| Crystal | Symmetry | Functional | Calculated E_onset − E_g [eV] | Direct absorption onset at α = 10 μm⁻¹ [eV] | α_dir(589 nm) [per μm] | Ideal solar cell efficiency for a 0.5 μm thick absorber with direct absorption only [%] |
|---|---|---|---|---|---|---|
| Na4(O2)F6 | No. 2 | r2SCAN shifted to the HSE06 gap | 0.08 | 1.71 | 7.1 | 29.8 |
| KZnAsSe3 | No. 11 | r2SCAN+rVV10 shifted to the HSE06 gap | 0.37 | 2.45 | 0.00 | 15.4 |
| Cd4SeS3 | No. 160 | r2SCAN+rVV10 shifted to the HSE06 gap | 0.07 | 3.23 | 3.1 | 25.5 |
| TaHPo2 | No. 160 | r2SCAN+rVV10 shifted to the HSE06 gap | 0.51 | 2.14 | 9.1 | 16.8 |